DFT results

compound & case & method & remark & result \\
\hline
an O vacancy near the interface of Si4O5N2 on Si(001) & 0.3 Å into the amorphous Si4O5N2 from interface 1, total charge 0, reaction: Si-Si + HCl → Si-Cl + H-Si & r2SCAN & one path at one site in one model; not checked against measurements & E_IS relative to neutral site + HCl(g) -0.16 eV; transition-state energy, E_TS, with the bare neutral site and HCl in the gas phase as the energy zero 1.46 eV; ΔE_FS vs. neutral site + HCl(g) -0.10 eV \\
regular silicon-silicon bond close to the Si(001)/nitrided SiO2 interface & 1.2 Å into the Si from interface 1, total charge 0, reaction: Si-Si + HCl → Si-Cl + H-Si & HISS & one path at one site in one model; not checked against measurements & E_IS relative to neutral site + HCl(g) 0.01 eV; ΔE_FS vs. neutral site + HCl(g) -0.02 eV \\